With DFT-r2SCAN, we obtain for Ca3GaO in Pm-3m, #221 a lattice parameter a of 4.770 Å.

With DFT-r2SCAN, we obtain for Si incorporated on the N sublattice (Si_N) (site 2 of 2) in Y5ScN6 in C2/m, #12 (substituted fraction x = 1/24) an energy of substitution of 6.33 eV.